## bare β-Si3N4(0001), surface N atom (bonded to 2 Si, and to Si of the adsorbate; 0.2 Å below the adsorbate-free surface's top heavy atom) beside intact adsorbed SiCl4, coverage 0.67 per nm²
HSE06 ΔSCF on r²SCAN+rVV10 geometries results
remark: its lab check passed, but had no case like this; the surface is metastable, as it has a lower form; at best metastable, as a reacted form is lower
N 1s binding energy (referenced to the vacuum level of the adsorbate-free surface, calibrated to one measured line): 403.79 eV
E_B(N 1s) − E_B(substrate N 1s): 1.14 eV

## α-cristobalite SiO2(101) surface with 4.9 single silanol groups per nm², N atom (in Cl2H2NZr; bonded to 2 H and Zr; accepting an H bond from O) of the adsorbed product of the step O-ZrCl3* + NH3 → O-ZrCl2(NH2)* + HCl (earlier: ZrCl4 binds at O-H and loses Cl as HCl), coverage 0.61 per nm²
PBEsol ΔSCF on r²SCAN+rVV10 geometries results
remark: its lab check passed, but had no case like this; the product may have lower forms
N 1s binding energy (referenced to the vacuum level of the adsorbate-free surface, calibrated to one measured line): 403.89 eV